Computed values

Task: estimate the r2SCAN meta-GGA result for In5GaSb5As (Cm).
Answer: theoretical density 5.567 g/cc, mean nearest-neighbour distance 2.734 Å, a-axis lattice constant 19.70 Å, b 4.538 Å, lattice parameter c 9.103 Å and β (conventional cell) 103.4 °

Q: What does PET-OMat-S (machine-learned potential) give for Pt2PdNiSi4 (Pm)?
A: The arithmetic mean of the Voigt and Reuss shear moduli is 63.29 GPa, the Hill Young's modulus EH is 168.0 GPa and the Poisson's ratio (Voigt–Reuss–Hill average) is 0.327.

Task: estimate the GGA-PBEsol result for C substituting for N in titanium mononitride (1-in-16 replacement).
Answer: density of electronic states g(E) within roughly 0.4 eV on either side of the Fermi level 0.390 states/eV per atom

Q: What does GGA-PBE give for copper indium telluride (P3m1) (remark: doubtful)?
A: The arithmetic mean of the Voigt and Reuss shear moduli is 16.86 GPa, the Hill Young's modulus EH is 44.38 GPa, the elastic stiffness constant C11 is 66.26 GPa, the elastic stiffness constant C12 is 31.67 GPa, the elastic stiffness constant C13 is 20.91 GPa and the elastic stiffness constant C33 is 82.45 GPa.
Measurements on CuInTe2 (chalcopyrite, I-42d) find a Young's modulus of 64 GPa (ultrasound).

Task: estimate the HSE06@PBE result for Hf3ZrSe8 (P2/m).
Answer: computed lowest direct band-gap energy E_dir 1.163 eV

Q: What does GGA-PBE give for a (001)-oriented surface of Sb3N5 (Cmcm) (15.6 Å slab)?
A: The EA is 5.37 eV.

Task: estimate the r2SCAN meta-GGA result for a neutral W vacancy in WIrO4 (I41md) (24-atom cell, from the pure elements).
Answer: energy of formation 3.39 eV

Task: estimate the GGA-PBEsol result for a (010)-oriented surface of MnP-type platinum silicide (7.3 Å slab).
Answer: surface energy per unit area 1.85 J/m2

Task: estimate the GGA-PBE result for Ga substituting for Ge (next to 4 Ge) in ordered Sn0.2Ge0.4Si0.4 (R3m) (8.33% Ga doping).
Answer: density of electronic states g(E) within roughly 0.4 eV on either side of the Fermi level 0.101 states/eV per atom

Task: estimate the PW91 result for Ge3Si2C (Imm2).
Answer: density of electronic states g(E) within roughly 0.2 eV on either side of the Fermi level 0.050 states/eV per atom

Q: What does r2SCAN+rVV10 give for Cl substituting for C in ordered Hf0.5Zr0.5C (R-3m) (1-in-32 replacement) (remark: doubtful: the k-mesh, or the interpolation on it, may be too coarse)?
A: The density of electronic states g(E) within roughly 0.4 eV on either side of the Fermi level is 0.159 states/eV per atom.

Task: estimate the GGA-PBE result for a thin film exposing the (010) face of ordered Hf0.5Ti0.5Si (approximately 10 Å thick, indexed in the ordered unit cell, with Zr on the outermost Hf sites).
Answer: mean nearest-neighbour distance 2.519 Å, geometric thickness (center to center of the outermost atoms) 9.313 Å and distance from a substituent to the closest unsubstituted atom of the slab 2.594 Å

Task: estimate the GGA-PBEsol result for ordered K0.5Li0.5NbO3 (R3) (remark: doubtful).
Answer: directional harmonic mean hole mass ⟨1/mh*⟩⁻¹ 2.402 m0

Q: What does PET-OMat-S (machine-learned potential) give for a neutral vacancy on the Se sublattice (next to 3 Mo) in ordered W0.5Mo0.5Se2 (P-6m2) (pure-element reservoirs, 24-atom supercell) (remark: doubtful: it includes the strain energy of another functional's geometry)?
A: The energy of formation is 2.85 eV.

Task: estimate the GGA-PBE result for a neutral vacancy on the Te sublattice in Cu3TeS3Cl (Cm) ((11-20)-oriented, in-plane biaxial strain of +0.5%, supercell size 32 atoms).
Answer: average nearest-neighbor outward relaxation at the defect site -0.181 Å and maximum host-atom displacement 0.429 Å

Task: estimate the DFT-LDA result for the (110) surface of ZrTiN2 (P4/mmm) (4.4 Å film) (remark: doubtful: it includes the strain energy of another functional's geometry).
Answer: surface energy per unit area 1.76 J/m2

Q: What does HSE06 hybrid DFT give for In substituting for Hf in Hf2TiS6 (P-3m1) (12.5% In doping) (remark: doubtful)?
A: The total magnetization of the cell is 0.500 Bohr magnetons and the highest spin moment of any atom is 0.052 Bohr magnetons.

Q: What does GGA-PBE give for Ag substituting for Hg (next to 3 Sb) in K2Hg2BiSb (P-6m2) (1 in 8) (remark: doubtful: it includes the strain energy of another functional's geometry)?
A: The substitution energy E_sub is 0.46 eV.

Q: What does HSE06@PBE give for a (010)-oriented surface of ordered In0.4Ga0.2Al0.4As (Cm) (4.1 Å slab)?
A: The ionization potential is 5.70 eV.

Q: What does PBE+D3(BJ) give for a sheet of ScSbSe2Te (R3m) (3 layers)?
A: The mean nearest-neighbour distance is 2.795 Å, the geometric thickness (center to center of the outermost atoms) is 25.95 Å and the avg. interlayer spacing is 9.614 Å.

Q: What does GGA-PBEsol give for a (010)-oriented surface of Li2PdO2 (Immm) (3.8 Å slab)?
A: The EA is 2.43 eV.

Task: estimate the GGA-PBE result for a (100)-oriented surface of cesium lead tribromide (I4/mcm) (16.6 Å slab).
Answer: ionization potential 5.90 eV
Experimentally, CsPbBr3 (Pnma) has an ionisation energy of 5.91 eV (film, UPS).

Task: estimate the DFT-LDA result for a (010)-oriented surface of FeNiB2 (Pmn2_1) (15.3 Å slab).
Answer: E_vac − EF 4.82 eV

Q: What does GGA-PBEsol give for a neutral vacancy on the Ti sublattice (next to 3 C and 3 N) in Ti2HfCN2 (P3m1) (24-atom simulation cell)?
A: The average nearest-neighbor outward relaxation at the defect site is 0.079 Å and the maximum host-atom displacement is 0.107 Å.

Q: What does HSE06 hybrid DFT give for a (001)-oriented surface of TiGeO4 (P2_1/c) (7.4 Å slab)?
A: The ionization potential is 7.76 eV.

Q: What does PET-OMat-S (machine-learned potential) give for a free-standing 2D crystal of ordered InSe0.5Te0.375S0.125 (remark: doubtful: the cell and its end members may not have kept one structure)?
A: The alloy formation energy referenced to the corresponding In2SeS and In2SeTe sheets is -2.369 meV atom⁻¹.

Q: What does HSE06 hybrid DFT give for ordered BiI0.5Br0.5 (C2/m) (remark: doubtful: it includes the strain energy of another functional's geometry)?
A: The energy relative to the composition-weighted average of BiI and BiBr in their C2/m forms is -2.443 meV atom⁻¹.

Q: What does rev-vdW-DF2 give for Bi substituting for Cu in copper diselenite (P-1) (1-in-4 replacement) (remark: doubtful: the moment doesn't fit the electron count, so bands are partly filled on this k-mesh)?
A: The total magnetization of the cell is 1.18 Bohr magnetons and the highest spin moment of any atom is 0.407 Bohr magnetons.

Q: What does PW91 give for a neutral vacancy on the Sn sublattice in a sheet of ZrSnSe4 (36-atom simulation cell)?
A: The ionization potential is 6.08 eV.

Q: What does SevenNet-0 (machine-learned potential) give for MgCd4HgSe4S2 (Cm)?
A: The ΔEf is -0.65 eV per atom.

Q: What does r2SCAN meta-GGA give for Fe substituting for Al (site 5 of 5) in ordered W0.5Mo0.5Al5 (P312) (1-in-40 replacement) (remark: doubtful)?
A: The total magnetization of the cell is 3.107 Bohr magnetons.

Task: estimate the RPBE result for N substituting for O (site 3 of 6) in TaNbO5 (Pmm2) (10% N doping).
Answer: total magnetization of the cell 1 Bohr magnetons and highest spin moment of any atom 0.690 Bohr magnetons